First-principles data

Task: estimate the DD-RSH-CAM result for a boron interstitial in α-quartz germanium dioxide.
Answer: closest boron–oxygen distance, charge state +3 1.32 Å, closest boron–oxygen distance, charge state +1 1.32 Å and closest boron–oxygen distance, charge state -1 1.30 Å